DFT results

PBEsol interface lineup with HSE06 oxide band edges predicts that the 1.9 nm HfO2 film on 0.7 nm SiO2 with a top electrode of TiN, 3 N in the oxygen atomic layer and 4 Mo in the contact layer has an effective work function of 4.48 eV.
PBEsol interface line-up with HSE06 oxide band edges predicts that the HKMG stack (WC gate, 2.6 nm HfO2 HK, 0.5 nm SiO2 IL, O plane containing 2 C) has an effective work function of 4.47 eV.
PBEsol interface lineup with HSE06 oxide band edges predicts that HfN on 2.4 nm HfO2 and 0.7 nm SiO2, oxygen plane with 3 N has an effective work function of 3.72 eV.
PBEsol interface lineup with HSE06 oxide band edges gives ZrN on 1.8 nm HfO2 and 0.7 nm SiO2, cap plane with 1 Zr, oxygen plane with 3 N, contact plane with 2 Hf and 2 Sc, second plane with 2 C an effective work function of 3.97 eV.